2H-MoS2 in P63/mmc, F on S's site next to Se on S's site, 2H polytype, at the measured lattice, charge +1, atom: Mo with 1 F at 2.21 Å, 4 S at 2.38 to 2.39 Å and 1 Se at 2.51 Å, 2.2 Å from the defect; PBEsol ΔSCF on r²SCAN geometries (remark: such values missed their lab check, which had only other elements); Mo 3d BE shift vs. pristine crystal: 0.58 eV